Calculated properties

* Ag₇Ca₃Ge₄ (C2/m): r2SCAN bare plasma frequency ωpl 3.52 eV, RMS Fermi velocity 5.47 ×10⁵ m/s, product of electrical resistivity ρ and carrier mean free path λ 22.4 ×10⁻¹⁶ Ω m², lowest free-carrier plasma energy 2.71 eV, maximum plasma frequency 4.70 eV, ρ × λ (best axis) 12.8 ×10⁻¹⁶ Ω m²
* Au₁₄PdSb (Amm2): r2SCAN Fermi-level DOS projected onto Pd 4d orbitals (per eV per Pd atom) 0.37, Fermi-level DOS projected onto Au 5d orbitals (per eV per Au atom) 0.097, Fermi-level DOS projected onto Sb 5s orbitals (per eV per Sb atom) 0.087, Fermi-level DOS projected onto Sb 5p orbitals (per eV per Sb atom) 0.64
* CaI₆Mg₂ (C2/m): r2SCAN+rVV10 b-axis electron effective mass 0.59 mₑ, electron effective mass at 17° from [101] 1.2 mₑ, electron effective mass at 8° from [101̄] 3.8 mₑ
* Co₂H₁₂Yb₃ (P3̄m1): r2SCAN reflectivity at 450 nm 17 %, reflectivity at 550 nm 13 %, reflectivity at 633 nm 10 %, reflectivity at 650 nm 9 %
* Ca₃Rh₂Zn₉ (Immm): r2SCAN EFG tensor eigenvalue Vzz for Rh -2.29 ×10²¹ V/m², η of the EFG at Rh 0.13
* CsWCl6 (C2/c): r2SCAN+U+rVV10 B/G ratio 1.80, longitudinal wave speed cL 2.55 km s⁻¹, vt 1.44 km s⁻¹, Debye velocity 1.60 km s⁻¹, ΘD 157 K, minimum lattice thermal conductivity 0.33 W/(m K)
* MnRh6Ga5 (Cmmm): r2SCAN maximum ρλ over the transport axes 27.0 ×10⁻¹⁶ Ω m², current spin polarization 23 %
* CaCuO₂ (C2/m): r2SCAN minimum Cu–O interatomic distance 1.99 Å, minimum Ca–O interatomic distance 2.32 Å
* Y4C2TeSe (P-6m2): r2SCAN reflectance dip wavelength 410 nm, reflectance at the local minimum of the reflection spectrum 24 %
* N₂STe₂Y₄ (C2/m): r2SCAN electron effective mass m* 0.77 mₑ
* C6H5NO2S3 (P21/c): r2SCAN+rVV10 mh* (∥ a) 7.7 mₑ, effective hole mass parallel to b 14 mₑ
* Cs₂LiNaTe₂ (Ibam): r2SCAN+rVV10 electron effective mass for density of states calculations 0.76 mₑ, effective density of states at the conduction band edge at 300 K 1.6e+19 per cm³, energy distance from the lowest conduction band to the next 0.05 eV, effective mass of holes 1.4 mₑ, density of states effective mass of holes 2.2 mₑ, effective valence band density of states (300 K) 8e+19 per cm³
* F₆KRb₂Sb (R3): r2SCAN minimum Sb–F interatomic distance 2.06 Å, minimum K–F interatomic distance 2.57 Å, minimum Rb–F interatomic distance 2.73 Å
* Ag₆GaInSr₂ (C2/m): r2SCAN bare plasma frequency ωpl 3.85 eV, RMS Fermi velocity 6.70 ×10⁵ m/s, product of electrical resistivity ρ and carrier mean free path λ 23.6 ×10⁻¹⁶ Ω m², lowest free-carrier plasma energy 3.63 eV, maximum plasma frequency 4.19 eV, ρ × λ (best axis) 20.1 ×10⁻¹⁶ Ω m²
* Pt₄RhZn₅ (P4/mmm): r2SCAN unscreened plasma energy of the conduction electrons 5.44 eV, smallest principal value of unscreened ħω_p 4.66 eV, energy of the lowest plasmon mode 19.10 eV, localised surface plasmon Q factor (−ε1/ε2) for 633 nm light 0.38, solar absorptance of an opaque sample 35 %, VLT (10 nm film) 29 %
* Ba2MgZn3Ga4 (P-4m2): r2SCAN DOS at the Fermi level 0.43 per eV per atom
* Cl₉Cr₂In₃Na (C2/m): HSE06 calculated minimum direct band gap 0.52 eV
* AgLaTe₂ (P2₁/c): r2SCAN+rVV10 mean atomic volume 33.6 A^3/atom
* C₈H₁₈BBr₂NO₂ (P1̄): r2SCAN+rVV10 shifted to the HSE06 gap refractive index at 589 nm in a direction 51° from the a axis 1.61, refractive index at 589 nm in a direction 36° from the b axis 1.64, refractive index at 589 nm in a direction 40° from the a axis 1.65
* Tl2BaNbBr8 (P2/m): HSE06 maximum absolute local magnetic moment on Nb (atomic-sphere integration) 0.70 μ_B
* IrSi₂Y₆ (P6̄2m): r2SCAN real part of the dielectric constant at a wavelength of 633 nm 1.6, absorptive part ε2 of the complex permittivity for 633 nm light 11
* As₂C₃Sc₈ (C2/m): r2SCAN μ_0M_s 0.10 T, spin polarization of the density of states at the Fermi level 3 %
* AgMg₂Ni (P4/mmm): r2SCAN elastic shear modulus 37.6 GPa, elastic modulus (E) 97.5 GPa, Poisson ratio 0.30, mass per unit volume 5.62 g/cm3, bulk modulus (K) 80.2 GPa, universal anisotropy index A^U 2.6
* Ag₂CuSiTe₄ (I4̄): r2SCAN+rVV10 number of electrons in occupied 4d states per Ag atom 9.8, band center ε_4d − EF of occupied Ag states -4.08 eV, number of electrons in occupied 3d states per Cu atom 9.8, band center ε_3d − EF of occupied Cu states -2.42 eV, number of electrons in occupied 3p states per Si atom 2.5, number of electrons in occupied 5s states per Te atom 1.8